{"formula": "monoclinic HfO2", "sg": "P21/c", "case": "interstitial Ir, charge 0, spin 1/2, about C1 symmetry, nucleus: Ir with 4 O at 2.07 to 2.47 Å and 4 Hf at 2.51 to 2.83 Å, part of the defect and with the most spin", "xc": "DD-PBE0 on HSE06 geometries", "remark": "this charge is never the stable one", "net unpaired spin inside the atomic Voronoi polyhedron [electrons]": 0.572}